Computed values

- SrYbF₅ (C2/c, No. 15): HSE06 computed lowest direct bandgap 6.58 eV
- Pb₂HgO₂(SO₄) (C2, No. 5): HSE06 computed lowest direct bandgap 4.03 eV, computed SOC-corrected band gap 3.73 eV, computed smallest direct gap including spin–orbit coupling (SOC) 3.88 eV
- LiNbO₃ (R3m, No. 160): HSE06 computed lowest direct bandgap 5.24 eV, computed SOC-corrected band gap 4.19 eV [expt.: LiNbO3 (R3c): smallest direct gap 3.9 eV (single crystal, 298 K, direct transition); LiNbO3 (trigonal, R3c): band gap 4.2 eV (single crystal)]
- MgMn4Si8O22 (P-1): HSE06 computed lowest direct bandgap 1.53 eV
- C₅H₁₀ (P2₁/c, No. 14): HSE06 computed lowest direct bandgap 8.37 eV, computed SOC-corrected band gap 8.20 eV
- La₃NiGaS₇ (P6₃, No. 173): HSE06 computed lowest direct bandgap 3.06 eV
- Gd₂Mn₃Sb₄S₁₂ (P1̄, No. 2): HSE06 computed lowest direct bandgap 2.04 eV, computed SOC-corrected band gap 1.70 eV
- Sr₅MnN₅ (C2/m, No. 12): r²SCAN computed lowest direct bandgap 0.10 eV
- La₆ReO₁₂ (R3̄, No. 148): HSE06 computed lowest direct bandgap 1.65 eV
- Na₂HgS₂ (Pbca, No. 61): HSE06 computed lowest direct bandgap 3.34 eV, computed SOC-corrected band gap 3.30 eV, computed smallest direct gap including spin–orbit coupling (SOC) 3.35 eV
- Rb4MgH6 (P4/mnc): r²SCAN computed lowest direct bandgap 2.64 eV
- SrCa3O4 (Pm-3m): GW (G0W0 from r2SCAN) computed lowest direct bandgap 6.09 eV, Z factor at the valence band edge 0.77, QP weight at the CBM 0.84, computed SOC-corrected band gap 6.06 eV, computed smallest direct gap including spin–orbit coupling (SOC) 6.06 eV
- NaBa₂YTe₄ (P2/m, No. 10): HSE06 computed lowest direct bandgap 1.52 eV, computed SOC-corrected band gap 1.22 eV, computed smallest direct gap including spin–orbit coupling (SOC) 1.22 eV
- K₂SrGaBr₅ (Cmc2₁, No. 36): r2SCAN+rVV10 computed lowest direct bandgap 2.93 eV
- K4Cu3F10 (I4/mmm): HSE06 computed lowest direct bandgap 2.26 eV
- V2(PO4)3 (P21/c): HSE06 computed lowest direct bandgap 1.99 eV
- RbCrSnTe₃ (P2₁/m, No. 11): r2SCAN+rVV10 computed lowest direct bandgap 0.60 eV, computed SOC-corrected band gap 0.26 eV
- Rb₂BiNpS₄ (P2/m, No. 10): HSE06 computed lowest direct bandgap 1.86 eV
- SrCaMnTiO₆ (Pma2, No. 28): HSE06 computed lowest direct bandgap 2.04 eV
- Ba(OH)Cl (Pnma, No. 62): HSE06 computed lowest direct bandgap 6.60 eV, computed SOC-corrected band gap 6.58 eV
- K2CaCl6 (C2/m): HSE06 computed lowest direct bandgap 4.06 eV, computed SOC-corrected band gap 4.03 eV
- Na3Cd2NpS6 (C2/m): HSE06 computed lowest direct bandgap 1.61 eV
- BaMg₂Se₃ (Immm, No. 71): HSE06 computed lowest direct bandgap 2.78 eV, computed SOC-corrected band gap 2.39 eV
- C₅H₄CoNO₃P (P2₁/c, No. 14): HSE06 computed lowest direct bandgap 3.85 eV